Computed values

Crystal & Case & Functional & Remark & Average back-bond ICOHP to Pd before surface modification (bonds that stay intact, surface Pd that receives 1 added Cl) [eV] & Mean ICOHP of the intact Pd–Pd back bonds after modification, for surface Pd bonded to 1 added Cl [eV] \\
\hline
Cl-covered Pd(100) at a coverage of 0.8 Cl atoms/nm², starting from the clean surface & cell area 1.21 nm² & r²SCAN+rVV10 & from a provisional projection; its electronic state is in doubt; r2SCAN+rVV10's magnetism here may be an artefact & -0.94 & -0.86 \\